| crystal | case | functional | remark | ΔE_seg of the lowest-energy segregation site vs. the most stable bulk Cu site (negative = favourable) [eV] |
|---|---|---|---|---|
| O at the Σ27 (115)[1-10] symmetric tilt grain boundary in fcc Cu | 1.0 at/nm² of solute | DFT (PBEsol) | the same calculation in r2SCAN missed its lab check; may depend on the cell's size | -0.81 |